Computed values

C49 zirconium disilicide
functional: DFT-PBEsol
formation energy: -0.8 eV per atom
experiment: formation enthalpy = -159.4 kJ/mol (orthorhombic, 298 K)

NaCl-type thorium mononitride, (001) surface plane, 5.1 Å film
functional: r²SCAN+rVV10
density of states within about 0.2 eV of the Fermi level: 1.015 states/eV per atom

YGa2AlN4 (Cmm2)
functional: BLYP
electron effective mass: 0.21 electron masses

CoNi2, slab cut parallel to the (0001) plane, about 12 Å thick ({111} on the underlying cubic axes), with Ru for the outermost Ni
functional: DFT (LDA)
density of states within about 0.2 eV of the Fermi level: 1.447 states/eV per atom
spin polarisation near the Fermi level: -25.94 %
largest spin moment on one atom: 1.101 μB

IrO2 (P42/mnm), (100) surface, 6.8 Å film
functional: DFT-PBE
density of states within about 0.2 eV of the Fermi level: 0.818 states/eV per atom

Li3PS2Se2 (P-42_1m), (100) surface plane, 15.4 Å film
functional: DFT-PBE
electron affinity: 4.1 eV

ferroelectric sodium nitrite, carbon atom occupying an oxygen lattice site, 1 in 16
functional: DFT-PBEsol
calculated widest gap near the Fermi level: 2.341 eV
calculated gap between filled and empty levels: 2.341 eV
experiment: undoped NaNO2 (Imm2): optical gap = 3.14 eV (293 K)

AgPb (Pm-3m), (110) surface, 7.8 Å film
functional: DFT-PBE
density of states within about 0.2 eV of the Fermi level: 0.505 states/eV per atom